Crystal & Symmetry & System & Method & Result \\
\hline
tetragonal ScAg₅Si & P4/mmm, tetragonal & - & r²SCAN & density of states within about 0.2 eV of the Fermi level 0.483 states/eV per atom \\
tetragonal CuTlTe₂ & I-42d, tetragonal & on the lattice of CuInTe2 & PBEsol & density of states within about 0.2 eV of the Fermi level 0.105 states/eV per atom \\
tetragonal Mg₂YCo₂ & I4/mmm, tetragonal & - & PBEsol & density of states within about 0.2 eV of the Fermi level 1.072 states/eV per atom; spin polarisation near the Fermi level -48.59 %; largest spin moment on one atom 0.285 μB \\
tetragonal Hf₂MoIn & P4/mmm, tetragonal & at 6 GPa & r2SCAN-L & density of states within about 0.2 eV of the Fermi level 0.531 states/eV per atom; mean Fermi velocity 4.342 10⁵ m/s \\
orthorhombic Ag₂Au & Immm, orthorhombic & - & HSE06 & density of states within about 0.2 eV of the Fermi level 0.235 states/eV per atom; mean Fermi velocity 12.80 10⁵ m/s \\
tetragonal BaCaMg & I4mm, tetragonal & +2% biaxial strain in the (110) plane & LDA & density of states within about 0.2 eV of the Fermi level 1.079 states/eV per atom; mean Fermi velocity 3.195 10⁵ m/s; energy relative to the unstrained cell 4.085 meV/atom; mean in-plane stress, positive in tension 0.821 GPa \\
tetragonal Sr₂CuZnO₄ & P4/mmm, tetragonal & +1% biaxial strain in the (001) plane & LDA & density of states within about 0.2 eV of the Fermi level 0.090 states/eV per atom \\
monoclinic MnSnS₄ & P2/m, monoclinic & +4.5% shear strain between [010] and [001] & rVV10 & density of states within about 0.2 eV of the Fermi level 0.173 states/eV per atom; spin polarisation near the Fermi level -17.35 %; largest spin moment on one atom 2.835 μB; energy relative to the unstrained cell 5.950 meV/atom; shear stress 2.051 GPa \\
cubic ZrV₄W & F-43m, cubic & at 6 GPa & r²SCAN & density of states within about 0.2 eV of the Fermi level 1.381 states/eV per atom \\
monoclinic NbF₂Cl₂ & P2/c, monoclinic & at 4.5 GPa & optPBE-vdW & density of states within about 0.2 eV of the Fermi level 1.078 states/eV per atom \\
monoclinic IrAg₂In₃ & P2/m, monoclinic & - & SCAN+rVV10 & density of states within about 0.2 eV of the Fermi level 0.368 states/eV per atom \\
Lu2RuAgC & P4/mmm & - & HISS & density of states within about 0.2 eV of the Fermi level 0.337 states/eV per atom \\